First-principles data

| crystal | symmetry | functional | V/N [A^3/atom] |
|---|---|---|---|
| AsGaIn$_{5}$P$_{5}$ | Pmm2 | r2SCAN | 25.2 |
| NS$_{2}$ | P4$_{2}$nm | r2SCAN+D3(BJ) | 19.4 |
| Mg$_{4}$SSb$_{2}$ | I4/mmm | PET-MAD-S 1.6 (machine-learned potential) | 24.0 |
| Ba7Sb3N2 | I4/mmm | PBEsol | 33.9 |